Relaxed structures from a DFT study of SiH2I adsorbed on Si-terminated PtSi(011) (axes b < a < c) precovered with 3.8 CH3 per nm²

They can include metastable forms and reference structures, such as a clean host or a free molecule. Learned potentials proposed many of the starting structures, and made any amorphous part.

A slab (C6H20IPt48Si49), relaxed in rev-vdW-DF2 with the first 48 atoms held:
124
Lattice="13.2958 0 0 -5.9615 11.8844 0 0 0 25" pbc="T T F"
Si 6.135 1.099 6
Si 12.101 1.52 6
Si 1.321 4.07 6
Si 7.286 4.491 6
Si -3.494 7.041 6
Si 2.472 7.462 6
Si 4.988 10.012 6
Si -2.342 10.433 6
Pt 3.877 0.831 6.859
Pt 8.06 2.352 6.859
Pt -0.938 3.802 6.859
Pt 3.245 5.323 6.859
Pt 7.544 6.773 6.859
Pt -1.569 8.294 6.859
Pt 2.729 9.744 6.859
Pt 6.912 11.265 6.859
Pt 10.164 0.376 7.21
Pt 1.167 1.826 7.21
Pt 5.35 3.347 7.21
Pt 9.648 4.797 7.21
Pt 0.535 6.318 7.21
Pt 4.834 7.768 7.21
Pt -4.279 9.289 7.21
Pt 0.019 10.739 7.21
Si 7.906 0.108 8.069
Si 10.422 2.658 8.069
Si 3.091 3.079 8.069
Si 5.607 5.629 8.069
Si -1.723 6.051 8.069
Si 0.793 8.601 8.069
Si 6.758 9.022 8.069
Si -4.021 11.572 8.069
Si 4.608 0.151 9.099
Si 7.124 2.701 9.099
Si -0.206 3.122 9.099
Si 2.31 5.672 9.099
Si 8.275 6.093 9.099
Si -2.505 8.643 9.099
Si 3.461 9.065 9.099
Si 5.977 11.615 9.099
Pt 0.567 0.984 9.958
Pt 4.866 2.433 9.958
Pt 9.049 3.955 9.958
Pt 0.051 5.405 9.958
Pt 4.234 6.926 9.958
Pt 8.533 8.376 9.958
Pt -0.58 9.897 9.958
Pt 3.719 11.347 9.958
Pt 6.935 0.477 10.266
Pt 11.181 1.961 10.267
Pt 2.125 3.445 10.277
Pt 6.364 4.927 10.265
Pt -2.691 6.416 10.268
Pt 1.549 7.899 10.265
Pt 5.799 9.382 10.256
Pt -3.263 10.87 10.273
Si 2.846 1.298 11.084
Si 8.935 1.645 11.081
Si -1.965 4.272 11.082
Si 4.122 4.614 11.096
Si 6.524 7.233 11.104
Si -0.693 7.586 11.078
Si 1.694 10.216 11.074
Si 7.798 10.542 11.09
Si -0.449 1.202 12.296
Si 5.498 1.627 12.293
Si 8.034 4.175 12.299
Si 0.69 4.593 12.304
Si 3.202 7.133 12.28
Si 9.177 7.569 12.282
Si -1.603 10.108 12.304
Si 4.33 10.562 12.29
Pt 5.174 8.364 12.995
Pt 10.493 0.973 13.065
Pt 1.534 2.394 13.081
Pt 5.694 3.931 13.061
Pt 10.018 5.361 13.052
Pt 0.863 6.901 13.059
Pt -3.938 9.87 13.111
Pt 6.654 10.794 13.145
Pt 0.375 11.31 13.062
Pt 3.552 0.405 13.167
Pt 7.812 1.879 13.16
Pt -1.262 3.375 13.166
Pt 2.996 4.848 13.19
Pt 7.24 6.355 13.214
Pt -1.815 7.818 13.155
Pt 2.387 9.318 13.151
Si 1.277 0.149 14.132
Si 3.799 2.709 14.144
Si 9.758 3.126 14.137
Si -1.02 5.676 14.137
Si 4.958 6.11 14.079
Si 7.431 8.64 14.105
Si 0.128 9.064 14.135
Si 2.638 11.616 14.132
C 0.848 0.284 15.964
C 4.219 2.446 15.966
C 9.392 3.329 15.985
C -0.649 5.421 15.97
C -0.21 9.247 15.99
H 3.947 10.728 16.046
C 3.035 11.34 15.956
H -0.035 0.927 16.096
H 4.942 1.623 16.066
H 0.251 4.797 16.078
H 9.296 4.396 16.233
Si 4.29 6.689 16.249
H 3.048 7.519 16.246
H -1.205 8.856 16.246
H 8.452 2.825 16.255
H -0.171 10.308 16.275
H 4.666 3.361 16.382
H -5.337 11.169 16.367
H 9.17 0.419 16.458
H 1.69 0.714 16.526
H 3.314 2.201 16.541
H -1.492 4.923 16.47
H -0.467 6.39 16.459
H 2.211 10.817 16.461
H 10.212 2.893 16.577
H 0.552 8.694 16.563
H 4.095 5.526 17.17
I 6.044 8.093 17.351

A slab (C6H20IPt48Si49), relaxed in rev-vdW-DF2 with the first 48 atoms held:
124
Lattice="13.2958 0 0 -5.9615 11.8844 0 0 0 25" pbc="T T F"
Si 6.135 1.099 6
Si 12.101 1.52 6
Si 1.321 4.07 6
Si 7.286 4.491 6
Si -3.494 7.041 6
Si 2.472 7.462 6
Si 4.988 10.012 6
Si -2.342 10.433 6
Pt 3.877 0.831 6.859
Pt 8.06 2.352 6.859
Pt -0.938 3.802 6.859
Pt 3.245 5.323 6.859
Pt 7.544 6.773 6.859
Pt -1.569 8.294 6.859
Pt 2.729 9.744 6.859
Pt 6.912 11.265 6.859
Pt 10.164 0.376 7.21
Pt 1.167 1.826 7.21
Pt 5.35 3.347 7.21
Pt 9.648 4.797 7.21
Pt 0.535 6.318 7.21
Pt 4.834 7.768 7.21
Pt -4.279 9.289 7.21
Pt 0.019 10.739 7.21
Si 7.906 0.108 8.069
Si 10.422 2.658 8.069
Si 3.091 3.079 8.069
Si 5.607 5.629 8.069
Si -1.723 6.051 8.069
Si 0.793 8.601 8.069
Si 6.758 9.022 8.069
Si -4.021 11.572 8.069
Si 4.608 0.151 9.099
Si 7.124 2.701 9.099
Si -0.206 3.122 9.099
Si 2.31 5.672 9.099
Si 8.275 6.093 9.099
Si -2.505 8.643 9.099
Si 3.461 9.065 9.099
Si 5.977 11.615 9.099
Pt 0.567 0.984 9.958
Pt 4.866 2.433 9.958
Pt 9.049 3.955 9.958
Pt 0.051 5.405 9.958
Pt 4.234 6.926 9.958
Pt 8.533 8.376 9.958
Pt -0.58 9.897 9.958
Pt 3.719 11.347 9.958
Pt 6.946 0.466 10.257
Pt 11.183 1.956 10.271
Pt 2.121 3.447 10.266
Pt 6.364 4.932 10.264
Pt -2.691 6.415 10.283
Pt 1.551 7.898 10.267
Pt 5.79 9.388 10.269
Pt -3.264 10.872 10.269
Si 2.843 1.302 11.079
Si 8.944 1.631 11.078
Si -1.966 4.269 11.083
Si 4.118 4.618 11.081
Si 6.515 7.244 11.081
Si -0.69 7.587 11.09
Si 1.704 10.205 11.116
Si 7.792 10.555 11.077
Si -0.444 1.191 12.293
Si 5.472 1.639 12.292
Si 8.028 4.173 12.285
Si 0.687 4.603 12.294
Si 3.209 7.153 12.31
Si 9.171 7.565 12.301
Si -1.607 10.104 12.293
Si 4.361 10.534 12.278
Pt 0.361 11.32 13.019
Pt 10.517 0.95 13.09
Pt 7.789 1.87 13.128
Pt 1.526 2.397 13.063
Pt 5.674 3.945 13.052
Pt 10.008 5.37 13.09
Pt 0.871 6.913 13.074
Pt 5.199 8.332 13.054
Pt -3.949 9.871 13.066
Pt 3.533 0.402 13.16
Pt -1.251 3.375 13.162
Pt 2.994 4.854 13.161
Pt 7.219 6.346 13.161
Pt -1.812 7.818 13.176
Pt 2.421 9.332 13.227
Pt 6.671 10.786 13.153
Si 1.273 0.154 14.139
Si 3.788 2.705 14.133
Si 9.76 3.109 14.076
Si -1.02 5.671 14.143
Si 4.943 6.095 14.133
Si 7.459 8.642 14.136
Si 0.139 9.078 14.133
Si 2.638 11.626 14.106
C 0.887 0.361 15.98
H 5.174 1.923 16.034
C 4.205 2.441 15.954
C -0.622 5.382 15.965
C 4.6 6.283 15.987
C 7.826 8.378 15.969
C -0.212 9.372 15.964
H 0.39 4.96 16.052
H 8.814 7.909 16.08
H -1.252 9.701 16.103
H 13.105 0.24 16.163
H 3.6 5.901 16.238
H 1.183 1.365 16.315
Si 8.955 3.336 16.265
H 7.575 3.905 16.329
H 4.647 7.343 16.272
H 0.464 10.155 16.342
H -1.339 4.679 16.412
H 7.07 7.724 16.428
H 3.44 1.827 16.45
H 4.28 3.408 16.473
H -0.663 6.33 16.522
H -0.045 8.451 16.542
H 7.827 9.343 16.497
H 5.352 5.72 16.562
H -4.524 11.495 16.568
H 9.843 4.123 17.175
I 8.822 1.07 17.326

A slab (C6H20IPt48Si49), relaxed in rev-vdW-DF2 with the first 48 atoms held:
124
Lattice="13.2958 0 0 -5.9615 11.8844 0 0 0 25" pbc="T T F"
Si 6.135 1.099 6
Si 12.101 1.52 6
Si 1.321 4.07 6
Si 7.286 4.491 6
Si -3.494 7.041 6
Si 2.472 7.462 6
Si 4.988 10.012 6
Si -2.342 10.433 6
Pt 3.877 0.831 6.859
Pt 8.06 2.352 6.859
Pt -0.938 3.802 6.859
Pt 3.245 5.323 6.859
Pt 7.544 6.773 6.859
Pt -1.569 8.294 6.859
Pt 2.729 9.744 6.859
Pt 6.912 11.265 6.859
Pt 10.164 0.376 7.21
Pt 1.167 1.826 7.21
Pt 5.35 3.347 7.21
Pt 9.648 4.797 7.21
Pt 0.535 6.318 7.21
Pt 4.834 7.768 7.21
Pt -4.279 9.289 7.21
Pt 0.019 10.739 7.21
Si 7.906 0.108 8.069
Si 10.422 2.658 8.069
Si 3.091 3.079 8.069
Si 5.607 5.629 8.069
Si -1.723 6.051 8.069
Si 0.793 8.601 8.069
Si 6.758 9.022 8.069
Si -4.021 11.572 8.069
Si 4.608 0.151 9.099
Si 7.124 2.701 9.099
Si -0.206 3.122 9.099
Si 2.31 5.672 9.099
Si 8.275 6.093 9.099
Si -2.505 8.643 9.099
Si 3.461 9.065 9.099
Si 5.977 11.615 9.099
Pt 0.567 0.984 9.958
Pt 4.866 2.433 9.958
Pt 9.049 3.955 9.958
Pt 0.051 5.405 9.958
Pt 4.234 6.926 9.958
Pt 8.533 8.376 9.958
Pt -0.58 9.897 9.958
Pt 3.719 11.347 9.958
Pt 6.935 0.478 10.267
Pt 11.18 1.961 10.268
Pt 2.125 3.445 10.277
Pt 6.364 4.927 10.265
Pt -2.691 6.415 10.268
Pt 1.549 7.899 10.264
Pt 5.8 9.382 10.256
Pt -3.263 10.87 10.273
Si 2.846 1.298 11.084
Si 8.935 1.645 11.083
Si -1.965 4.272 11.083
Si 4.122 4.614 11.096
Si 6.524 7.233 11.104
Si -0.693 7.587 11.078
Si 1.693 10.217 11.072
Si 7.798 10.542 11.09
Si -0.449 1.203 12.297
Si 5.498 1.627 12.294
Si 8.034 4.175 12.299
Si 0.689 4.592 12.305
Si 3.203 7.132 12.28
Si 9.177 7.569 12.282
Si -1.603 10.108 12.304
Si 4.33 10.563 12.29
Pt 5.174 8.364 12.995
Pt 10.493 0.974 13.068
Pt 1.533 2.393 13.082
Pt 5.694 3.931 13.06
Pt 10.02 5.362 13.053
Pt 0.864 6.901 13.056
Pt 2.387 9.318 13.148
Pt -3.938 9.87 13.111
Pt 6.654 10.794 13.145
Pt 0.376 11.309 13.062
Pt 3.552 0.405 13.167
Pt 7.811 1.88 13.162
Pt -1.263 3.376 13.168
Pt 2.996 4.848 13.19
Pt 7.241 6.355 13.214
Pt -1.815 7.82 13.155
Si 1.277 0.15 14.132
Si 3.8 2.708 14.144
Si 9.754 3.126 14.139
Si -1.018 5.679 14.137
Si 4.958 6.109 14.079
Si 7.43 8.64 14.105
Si 0.127 9.063 14.134
Si 2.638 11.616 14.132
C 0.843 0.284 15.963
C 4.224 2.444 15.964
C 9.362 3.351 15.976
C -0.644 5.437 15.972
C -0.208 9.244 15.99
H 3.846 10.587 16.044
C 3.032 11.324 15.954
H -0.055 0.906 16.09
H 4.964 1.635 16.059
H 8.865 4.321 16.128
H 0.094 4.63 16.098
Si 4.289 6.685 16.249
H 3.048 7.516 16.246
H -0.395 10.3 16.232
H 8.692 2.557 16.336
H -1.089 8.659 16.289
H 9.32 0.374 16.433
H 4.653 3.365 16.386
H -0.228 6.361 16.4
H -5.319 11.166 16.371
H 1.674 0.737 16.524
H 3.325 2.177 16.539
H -1.562 5.174 16.517
H 2.148 10.94 16.485
H 10.291 3.328 16.565
H 0.666 8.894 16.561
H 4.093 5.523 17.169
I 6.044 8.086 17.353

A slab (C6H20IPt48Si49), relaxed in rev-vdW-DF2 with the first 48 atoms held:
124
Lattice="13.2958 0 0 -5.9615 11.8844 0 0 0 25" pbc="T T F"
Si 6.135 1.099 6
Si 12.101 1.52 6
Si 1.321 4.07 6
Si 7.286 4.491 6
Si -3.494 7.041 6
Si 2.472 7.462 6
Si 4.988 10.012 6
Si -2.342 10.433 6
Pt 3.877 0.831 6.859
Pt 8.06 2.352 6.859
Pt -0.938 3.802 6.859
Pt 3.245 5.323 6.859
Pt 7.544 6.773 6.859
Pt -1.569 8.294 6.859
Pt 2.729 9.744 6.859
Pt 6.912 11.265 6.859
Pt 10.164 0.376 7.21
Pt 1.167 1.826 7.21
Pt 5.35 3.347 7.21
Pt 9.648 4.797 7.21
Pt 0.535 6.318 7.21
Pt 4.834 7.768 7.21
Pt -4.279 9.289 7.21
Pt 0.019 10.739 7.21
Si 7.906 0.108 8.069
Si 10.422 2.658 8.069
Si 3.091 3.079 8.069
Si 5.607 5.629 8.069
Si -1.723 6.051 8.069
Si 0.793 8.601 8.069
Si 6.758 9.022 8.069
Si -4.021 11.572 8.069
Si 4.608 0.151 9.099
Si 7.124 2.701 9.099
Si -0.206 3.122 9.099
Si 2.31 5.672 9.099
Si 8.275 6.093 9.099
Si -2.505 8.643 9.099
Si 3.461 9.065 9.099
Si 5.977 11.615 9.099
Pt 0.567 0.984 9.958
Pt 4.866 2.433 9.958
Pt 9.049 3.955 9.958
Pt 0.051 5.405 9.958
Pt 4.234 6.926 9.958
Pt 8.533 8.376 9.958
Pt -0.58 9.897 9.958
Pt 3.719 11.347 9.958
Pt 6.939 0.471 10.262
Pt 11.182 1.957 10.281
Pt 2.124 3.442 10.263
Pt 6.371 4.928 10.264
Pt -2.691 6.415 10.265
Pt 1.546 7.903 10.257
Pt 5.794 9.385 10.261
Pt -3.261 10.871 10.266
Si 2.848 1.298 11.074
Si 8.938 1.64 11.078
Si -1.964 4.272 11.086
Si 4.127 4.613 11.072
Si 6.519 7.239 11.082
Si -0.694 7.584 11.114
Si 1.685 10.209 11.097
Si 7.792 10.557 11.082
Si -0.444 1.187 12.306
Si 5.504 1.622 12.288
Si 8.049 4.167 12.295
Si 0.696 4.579 12.287
Si 3.251 7.12 12.298
Si 9.195 7.561 12.304
Si -1.585 10.1 12.282
Si 4.372 10.529 12.296
Pt 0.903 6.886 13.018
Pt -3.933 9.869 13.046
Pt 3.561 0.396 13.146
Pt 10.507 0.953 13.085
Pt 1.541 2.383 13.054
Pt 5.696 3.927 13.054
Pt 10.03 5.365 13.066
Pt 5.222 8.326 13.059
Pt 0.376 11.317 13.079
Pt 7.815 1.885 13.153
Pt -1.255 3.368 13.168
Pt 3.014 4.828 13.153
Pt 7.236 6.337 13.157
Pt -1.798 7.827 13.217
Pt 2.418 9.295 13.159
Pt 6.681 10.782 13.167
Si 1.301 0.143 14.133
Si 3.807 2.689 14.128
Si 9.772 3.119 14.14
Si -1.001 5.673 14.126
Si 4.968 6.075 14.132
Si 7.485 8.633 14.132
Si 0.142 9.056 14.142
Si 2.645 11.61 14.085
C 0.966 0.346 15.982
C 4.188 2.434 15.959
C 9.393 3.333 15.98
H 0.32 4.825 16.047
C -0.574 5.459 15.951
C 4.606 6.267 15.979
H 8.812 7.782 16.037
C 7.883 8.366 15.956
H 5.099 1.826 16.058
H 8.314 3.235 16.166
H 3.63 5.829 16.235
H 7.295 11.869 16.242
H 1.034 1.408 16.261
H 9.715 4.329 16.316
H 4.589 7.333 16.252
H -0.365 6.443 16.396
Si 2.634 11.261 16.398
H 3.361 1.913 16.462
H 4.354 3.403 16.452
H -1.402 4.984 16.497
H 7.071 7.818 16.457
H 8.027 9.332 16.461
H 9.926 2.565 16.562
H 5.39 5.76 16.563
H -4.249 11.66 16.556
H 1.581 10.257 16.741
H 8.329 0.638 17.155
I 4.78 10.392 17.305
